Simulation summary

CaGaSn (P63/mmc) was studied in r2SCAN, from the optical spectrum, where its plasma energy of the free electrons equals 1.70 eV.

hexagonal Na5Hg3 (P6_3/mcm, No. 193) was studied in r2SCAN, from the optical spectrum, where its plasma energy of the free electrons equals 4.26 eV.

hexagonal LuSi2 (P6/mmm, No. 191) was studied in r2SCAN+rVV10, from the optical spectrum, where its plasma energy of the free electrons equals 7.37 eV.

Within r2SCAN, from the optical spectrum, KMo6S8 (R-3) (wavelength: 633, thickness: 10) is found to have a plasma energy of the free electrons of 1.43 eV.

orthorhombic Ca3Al4Si4 (Immm, No. 71) was studied in r2SCAN, from the optical spectrum, where its plasma energy of the free electrons equals 4.53 eV.

CaYAu2 (Fm-3m) was studied in r2SCAN, from the optical spectrum, where its plasma energy of the free electrons equals 6.19 eV.

cubic CaPd2Sn (Fm-3m, No. 225) (wavelength: 633, thickness: 10) was studied in PBE, from the optical spectrum, where its plasma energy of the free electrons equals 6.17 eV.

Within PBE, from the optical spectrum, cubic LiAuSb (F-43m, No. 216) (wavelength: 633, thickness: 10) is found to have a plasma energy of the free electrons of 6.00 eV.